First-principles data

DFT (r2SCAN) run on BaPt3Cu2 (space group #191) finished: crystal elongation from the Wulff construction = 1.1, ECS flatness = 1, area fraction of the dominant facet family in the Wulff shape = 24 %, weighted surface energy of the Wulff shape = 1.45 J m⁻², 5 nm particle formation energy = -0.364 eV/atom, sphericity of the Wulff shape = 0.98
DFT (PBEsol) run on Y2Ir5B4 (space group Fmmm) finished: magnetic moment per atom = 0.00 μ_B/atom
r2SCANh run on BaZrN2 (space group #129) finished: E_form = -1.54 eV/atom
hybrid DFT (HSE06) run on LN-type zinc metastannate finished: electron Fermi-surface complexity factor calculated with the HSE06 hybrid functional = 1, minimum eigenvalue of the electron effective mass tensor at the HSE06 level = 0.24 m_0, m_e* (HSE06, heaviest direction) = 0.24 m_0, assured N_v*K* for electrons (HSE06) = 1, assured electron density-of-states effective mass (HSE06) = 0.24 m_0, minimum vertical separation between the two lowest conduction bands near the CBM (HSE06, up to 5 eV) = 4.53 eV
DFT (r2SCAN) run on ScZr3Sb2 (space group #129) finished: magnetic moment per atom = 0.00 μ_B/atom
hybrid DFT (HSE06) run on Hg2ZnS3 (space group #36) finished: E_form = -0.48 eV/atom
G₀W₀@r2SCAN run on ZrSI (space group #59), start: r²SCAN finished: Z(E_F) from r2SCAN-based G0W0 = 0.64, band narrowing at E_F from r2SCAN to G0W0 = -1 %, r2SCAN+G0W0 occupied QP bandwidth = 1.23 eV
r2SCAN+rVV10 run on Tl2SiSe3 (space group P-1) finished: theoretical density = 6.53 g/cc, E_hull (compound itself excluded from the hull) = -7 meV/atom, cohesive energy (E_coh) = 3.49 eV/atom; vs experiment: density 6.49 g/cm³ (triclinic, X-ray density)
DFT (r2SCAN) run on Zr6Rh7Al16 (space group Fm-3m) (remark: the magnetic order is undecided) finished: magnetic moment per atom = 0.08 μ_B/atom
DFT (r2SCAN) run on ilmenite-type ZnTiO3 (space group R-3) finished: r2SCAN high-frequency relative permittivity = 5.27
the study of a defect (r2SCAN, against HSE06's band edges) run on Ga7BN8 (space group #8), Ga-site Fe (Fe_Ga) finished: defect formation energy at mid-gap under the most favorable growth conditions = 1.36 eV
hybrid DFT (HSE06) run on rocksalt zinc oxide (space group #225) finished: E_form = -1.41 eV/atom; vs experiment: ZnO (wurtzite, P63mc): formation enthalpy -350.5 kJ/mol (298.15 K)